Calculated properties

Formula & Symmetry & System & Method & Result \\
\hline
Sr4AlSn3 & Pmm2, #25 & 119Sn Mössbauer spectrum & DFT (r2SCAN) & mean isomer shift against CaSnO3 or SnO2 1.94 mm/s \\
Na3ScNp2S6 & C2/m, #12 & - & DFT (r2SCAN) & hole mass (along b) 0.78 m_e; hole mass (along a) 0.85 m_e; hole mass (normal to the ab plane) 29 m_e \\